First-principles data

We ran LDA on Ti₃SeO₅ [P31m, trigonal] and found that its average volume per atom is 14.1 Å³/atom.
We ran r²SCAN on Cu₂CdSnSTe₃ [Cm, monoclinic] and found that its average volume per atom is 27.8 Å³/atom.
We ran r2SCAN-L on CaAgCuSi₂ [I4̄m2, tetragonal] (external pressure of 4.5 GPa) and found that its average volume per atom is 16.9 Å³/atom.
We ran HSE06+D3 on InGaSeTe [P1] and found that its average volume per atom is 30.5 Å³/atom.
We ran r²SCAN on Al₅P₂As₂Bi [R3m, rhombohedral] and found that its average volume per atom is 23.5 Å³/atom.
When Mg₃Rh₄Al [P4/mmm, tetragonal] is calculated with PET-OMat-S (machine-learned potential), the average volume per atom is 14.7 Å³/atom.
When ordered In₀.₇₅Al₀.₂₅N [R3m, rhombohedral] is calculated with optB88-vdW, the average volume per atom is 14.8 Å³/atom.
We ran r2SCAN+rVV10 on Ag₂CdSnS₄ [Pm, monoclinic] (+1.5% [100] uniaxial strain) and found that its average volume per atom is 24.4 Å³/atom.
We ran PET-MAD-S 1.6+D3(BJ) (machine-learned potential) on AgBC4N4 [P-43m] (+1.5% uniaxial strain along [111]) and found that its average volume per atom is 18.6 Å³/atom.
When SnCdSe₂ [Pmmn, orthorhombic] is calculated with r2SCAN+rVV10, the average volume per atom is 28.5 Å³/atom.
We ran TM on Ta2CrFe [Fm-3m] (+2% biaxial strain in the (001) plane) and found that its average volume per atom is 14.6 Å³/atom.
When Cs₂ZnF₄ [I4/mmm, tetragonal] is calculated with r²SCAN, the average volume per atom is 18.9 Å³/atom.